Relaxed structures from a DFT study of a free-standing 0.65 nm thick (111) film of HfN (Fm-3m); 5 atomic layers, both faces Hf-terminated

They can include metastable forms, forms that only their symmetry keeps from distorting, and reference structures, such as a clean host or a free molecule. Many lattices were held, and may come from another functional.

A film (3 Hf and 2 N atoms), relaxed in PBEsol:
5
Lattice="3.1866 0 0 1.5933 2.7597 0 0 0 20.2" pbc="T T F"
Hf 3.187 1.84 7.526
N 0 0 8.826
Hf 1.593 0.92 10.1
N 3.187 1.84 11.374
Hf 0 0 12.674

A film (3 Hf and 2 N atoms), relaxed in r2SCAN:
5
Lattice="3.1866 0 0 1.5933 2.7597 0 0 0 20.2" pbc="T T F"
Hf 3.187 1.84 7.488
N 0 0 8.83
Hf 1.593 0.92 10.1
N 3.187 1.84 11.37
Hf 0 0 12.712

A film (3 Hf and 2 N atoms, net moment 1.6 μB), relaxed in r2SCAN:
5
Lattice="3.1866 0 0 1.5933 2.7597 0 0 0 20.2" pbc="T T F"
Hf 3.187 1.84 7.491
N 0 0 8.826
Hf 1.593 0.92 10.1
N 3.187 1.84 11.374
Hf 0 0 12.709
